Computed values

Formula	System	Theory	Remark	Transition level above valence band of 4H-SiC (-3/-4) [eV]
a Si vacancy near the interface of SiO2 on 4H-SiC(11-20)	5.3 Å into the 4H-SiC from interface 2, at a site bonded to 4 C	TASK	one site in one model; one charge is only metastable; the same calculation in HSE06 missed its lab check	2.97